First-principles data

r2SCAN+U gives Pt3ZnO7 (space group P2/m) (temperature: 300) an average κL at 300 K without isotope scattering (r2SCAN+U, phonon BTE) of 28.22 W/(m·K), a four-phonon contribution to the total scattering rate of heat-carrying phonons at 300 K (BTE, r2SCAN+U) of 8.0 % and a thermal-conductivity-weighted median phonon mean free path Λ50 at 300 K (Boltzmann transport, r2SCAN with Hubbard U) of 67.1 nm.
r2SCAN+U gives Ni5Sr6O15 (space group P321) (remark: without scattering by spins) an average κL at 300 K without isotope scattering (r2SCAN+U, phonon BTE) of 1.49 W/(m·K).
r2SCAN+U gives Ta3TiCu2O11 (space group Cc) (temperature: 300) (remark: without scattering by spins) an average κL at 300 K without isotope scattering (r2SCAN+U, phonon BTE) of 1.95 W/(m·K).
r2SCAN+U gives delafossite CuScO2 (space group R-3m) (temperature: 300) an average κL at 300 K without isotope scattering (r2SCAN+U, phonon BTE) of 25.73 W/(m·K), a four-phonon contribution to the total scattering rate of heat-carrying phonons at 300 K (BTE, r2SCAN+U) of 16.6 % and a thermal-conductivity-weighted median phonon mean free path Λ50 at 300 K (Boltzmann transport, r2SCAN with Hubbard U) of 79.9 nm.